First-principles data

* Ti4VSe8 [C2/m, No. 12]: DFT-PBEsol DOS within ~0.4 eV of EF 0.598 states/eV per atom, spin polarization near the Fermi level 14.26 %, largest single-site spin moment (m_max) 1.624 μB
* La8P4Se2S [C2/m, No. 12], -2.4% strain applied along the [010] axis: HSE12+SOC DOS within ~0.4 eV of EF 0.362 states/eV per atom
* Ti2TaMoC3 [P1, No. 1]: DFT (LDA) DOS within ~0.4 eV of EF 0.419 states/eV per atom
* Na4Co3IrTe8 [R-3m, No. 166]: r²SCAN-L DOS within ~0.4 eV of EF 0.303 states/eV per atom